Computed values

The F–F complex (F(O)–F(i)) in quartz (O2Si) (space group P3221, no. 154) (charge -1, spin 1/2, about C1 symmetry, nucleus: F with 1 Si at 1.67 Å, part of the defect, 2.8 Å from the atom with the most spin) was studied in DD-PBE0 on HSE06 geometries (remark: this charge is never the stable one), where its isotropic ¹⁹F hyperfine coupling a equals 222 MHz, its axial ¹⁹F hyperfine coupling b (A∥ = a + 2b) equals 65.2 MHz and its net spin on the atom (in its Voronoi cell) equals 0.058 electrons.